First-principles data

formula & symmetry & system & functional & remark & result \\
\hline
RuCo$_{2}$Cu & Imm2, orthorhombic & -3% axial strain in the [010] direction & DFT (PBEsol) & doubtful & strain-induced change in total energy 10.69 meV/atom \\
InAlS$_{3}$ & P6$_{3}$/mmc, hexagonal & +0.5% axial strain in the [11$\bar{2}$0] direction & DFT (PBEsol) & - & average volume per atom 20.4 Å³ per atom \\